Calculated properties

## Sn-terminated SrSnO₃ (010) (orthorhombic perovskite structure)–TiN (001) interface
r2SCAN+rVV10 results
remark: this method failed its lab check
contact angle: 53 °